Calculated properties

a stack of WSe2, MoSe2 and WSe2 (bottom to top) in AbA BcB AbA stacking, sites lettered from the bottom, anions in capitals, strained to a common lattice / rev-vdW-DF2 with spin-orbit coupling (remark: not checked against measurements) / projected weight of the lowest-energy conduction band state on layer 2 from the bottom 52 % / projected weight of the lowest-energy conduction band state on layer 3 from the bottom 24 %